First-principles data

cubic Pt$_{6}$CuSb (Fm-3m); r2SCAN; min. optical phonon freq. at Γ (imag. as negative): 17.23 cm^-1
monoclinic TlInTi$_{2}$O$_{7}$ (C2); r2SCAN; ε$_{∞}$ (isotropic average): 4.563; directionally averaged long-wavelength refractive index: 2.136
tetragonal AgZn$_{2}$AlTe$_{4}$ (I-42m); PET-OMat-S (machine-learned potential); volume per atom: 30.5 Å³/atom
cubic PtPdSi (F-43m); r2SCAN; unit cell dimension a: 5.694 Å; crystal density: 11.86 g cm⁻³; average nearest-neighbor distance: 2.466 Å